compound & functional & hole barrier from PbZr$_{0.75}$Sn$_{0.25}$O$_{3}$ into LaScO$_{3}$ [eV] & computed band gap of PbZr$_{0.75}$Sn$_{0.25}$O$_{3}$ [eV] & computed band gap of LaScO$_{3}$ [eV] \\
\hline
PbZr$_{x}$Sn$_{1-x}$O$_{3}$ (x = 0.75)–LaScO$_{3}$ heterointerface, pseudomorphic on Ba$_{0.5}$Sr$_{0.5}$Zr$_{0.5}$Sn$_{0.5}$O$_{3}$(001) & a dielectric-dependent hybrid with spin–orbit coupling & 0.677 & 3.54 & 6.06 \\